r²SCAN+rVV10 predicts that Hf0.75Zr0.25O2 (Pca2₁) doped with Ge at 3.12% of the cation sublattice (zero external stress, single Hf23Zr8GeO64 SQS cell, concerted ferroelectric switching by O migration across the cation layers via Pbcm) has a mean anion displacement relative to the cations of 0.731 Å and an effective charge per anion over the polarisation reversal path of -2.05 e.

r²SCAN+rVV10 predicts that polar orthorhombic HfO2 (Pca2₁) with N on 3.12% of anion sites, charge-compensated by vacancies on 1.56% of O sites ((111) film, +2% biaxial strain, Hf32O61N2 supercell, uniform switching with polar and spacer layers exchanging roles) has a mean anion displacement relative to the cations of 0.504 Å and an effective charge per anion over the polarisation reversal path of -1.96 e.

r²SCAN+rVV10 predicts that HfO2 in the polar orthorhombic Pca2_1 structure with Mg replacing 3.12% of the cations and O vacancies on 1.56% (compensating) and 1.56% (uncompensated) of the O sites (no applied stress, one quasirandom Hf31MgO62 supercell, single-domain homogeneous reversal by way of the T phase (P4_2/nmc)) has a mean anion displacement relative to the cations of 0.550 Å and an effective charge per anion over the polarisation reversal path of -1.94 e.

r²SCAN+rVV10 predicts that polar orthorhombic (Pca21) Hf0.75Zr0.25O2 with Ca on 6.25% of the cation sites and compensating vacancies on 3.12% of the O sites (no applied stress, one quasirandom Hf23Zr7Ca2O62 supercell, single-domain homogeneous reversal by way of the T phase (P4_2/nmc)) (remark: the tetragonal structure is distorted) has a mean anion displacement relative to the cations of 0.493 Å and an effective charge per anion over the polarisation reversal path of -1.96 e.

r²SCAN+rVV10 predicts that wurtzite GaN co-doped with Ca (16.7% of cation sites) and Si (16.7% of cation sites) ((0001) thin film, in-plane biaxial strain -2%, one Ga32Ca8Si8N48 quasirandom supercell, homogeneous ferroelectric switching along the path through the planar h-BN-like configuration) has a mean anion displacement relative to the cations of 1.328 Å and an effective charge per anion over the polarisation reversal path of -2.93 e.